Simulation summary

zinc-blende ZnSe (F-43m), interstitial S by r2SCAN, against HSE06's band edges → position of the defect's donor level below E_CBM 1.99 eV, depth ΔE of the deepest defect level from the closer of E_c and E_v 0.43 eV
MgHgSi₂As₄ (I4̄, tetragonal), Arᵢ by r2SCAN, against HSE06's band edges → position of the defect's donor level below E_CBM 0.57 eV, depth ΔE of the deepest defect level from the closer of E_c and E_v 0.57 eV
BiSbTe₃ (R3m, rhombohedral), Niᵢ by r2SCAN+rVV10, against HSE06's band edges → position of the defect's donor level below E_CBM 0.58 eV, depth ΔE of the deepest defect level from the closer of E_c and E_v 0.06 eV
La₂NHCl₂ (Ibam, orthorhombic), Pd_La by r2SCAN, against HSE06's band edges → position of the defect's donor level below E_CBM 2.67 eV, acceptor CTL w.r.t. VBM 1.35 eV, depth ΔE of the deepest defect level from the closer of E_c and E_v 1.35 eV
wurtzite ZnS (P63mc), interstitial Co by r2SCAN, against HSE06's band edges → position of the defect's donor level below E_CBM 0.60 eV, acceptor CTL w.r.t. VBM 3.41 eV, depth ΔE of the deepest defect level from the closer of E_c and E_v 0.60 eV
Cu₂ZnSiTe₂S₂ (C2, monoclinic), Pd_Si by r2SCAN, against HSE06's band edges → position of the defect's donor level below E_CBM 1.22 eV
cuprite cuprous oxide, Ge_O by r2SCAN, against HSE06's band edges → position of the defect's donor level below E_CBM 1.14 eV, acceptor CTL w.r.t. VBM 1.52 eV, depth ΔE of the deepest defect level from the closer of E_c and E_v 0.88 eV
BaSn3O4 (P-62c), interstitial Al by a hydrogen-like model (on r2SCAN's band mass) (remark: a hydrogen-like estimate) → position of the defect's donor level below E_CBM 0.05 eV
Ba₂ZnO₃ (C2/c, monoclinic), Fᵢ by r2SCAN, against HSE06's band edges → position of the defect's donor level below E_CBM 3.22 eV, acceptor CTL w.r.t. VBM 1.19 eV, depth ΔE of the deepest defect level from the closer of E_c and E_v 1.19 eV
monoclinic tungsten trioxide (P2₁/c, monoclinic), Mn_W by r2SCAN, against HSE06's band edges → position of the defect's donor level below E_CBM 1.85 eV, acceptor CTL w.r.t. VBM 1.15 eV, depth ΔE of the deepest defect level from the closer of E_c and E_v 1.42 eV
low-pressure magnesium boron nitride, Gaᵢ by a hydrogen-like model (on r2SCAN's band mass) (remark: a hydrogen-like estimate) → position of the defect's donor level below E_CBM 0.07 eV
M'-lutetium tantalate, Ca_Lu by r2SCAN, against HSE06's band edges → position of the defect's donor level below E_CBM 4.98 eV, acceptor CTL w.r.t. VBM 0.77 eV, depth ΔE of the deepest defect level from the closer of E_c and E_v 0.77 eV
SiSeS (P2₁/c, monoclinic), Be_Si by r2SCAN+rVV10, against HSE06's band edges → position of the defect's donor level below E_CBM 3.28 eV, acceptor CTL w.r.t. VBM 1.60 eV, depth ΔE of the deepest defect level from the closer of E_c and E_v 1.78 eV
polar orthorhombic zirconia, F_O by r2SCAN, against HSE06's band edges → position of the defect's donor level below E_CBM 0.58 eV, depth ΔE of the deepest defect level from the closer of E_c and E_v 0.58 eV
Bi24V2O41 (P222), Zr on V's site by r2SCAN, against HSE06's band edges → position of the defect's donor level below E_CBM 2.01 eV, acceptor CTL w.r.t. VBM 0.78 eV, depth ΔE of the deepest defect level from the closer of E_c and E_v 0.78 eV, defect luminescence band maximum 1.31 eV, classical capture barrier 0.53 eV
Bi₃SbTe₆ (R3̄m, rhombohedral), Fᵢ by r2SCAN+rVV10, against HSE06's band edges → position of the defect's donor level below E_CBM 0.70 eV, acceptor CTL w.r.t. VBM 0.02 eV, depth ΔE of the deepest defect level from the closer of E_c and E_v 0.02 eV